Simulation summary

crystal, case, theory, remark, quadrupole coupling C_Q of ¹⁷O [MHz]
low-density amorphous InGaZnO4 (4.75 g/cm³), "O atom (bonded to 2 In and 1 Zn; 2.52 Å from the defect) at an O vacancy holding two H (charge 0; as two H on metals; the missing O was bonded to 2 In and 1 Ga; nearest metals Ga at 1.7 Å, In at 2.0 Å, In at 2.4 Å, Ga at 3.3 Å and Zn at 3.8 Å)", LAK on r2SCAN geometries, such values missed their lab check; a learned potential made the glass, 4.81